trigonal SiC (P3m1)
functional: r2SCAN meta-GGA
E − E(P63mc): 0.97 meV atom⁻¹